Simulation summary

We ran r²SCAN+rVV10 on YbOCl (space group R-3m, No. 166) and found that its bulk modulus is 45 GPa.
When Y2CuB2 (space group Cmmm, No. 65) is calculated with r²SCAN, the bulk modulus is 99 GPa.
We ran r²SCAN on Tb4PtGa12 (space group Im-3m, No. 229) and found that its bulk modulus is 90 GPa.
When CuSbF6 (space group Fm-3m, No. 225) is calculated with r²SCAN, the bulk modulus is 61 GPa.
We ran r²SCAN+rVV10 on LaGaBiSb (space group C2221) and found that its bulk modulus is 61 GPa.
We ran r²SCAN on TaMn4Zn (space group F-43m, No. 216) and found that its bulk modulus is 124 GPa.
When LaMgPd4Sb2 (space group R-3m, No. 166) is calculated with r²SCAN, the bulk modulus is 100 GPa.
When Pt5AgP (space group P4/mmm) is calculated with r²SCAN, the bulk modulus is 222 GPa.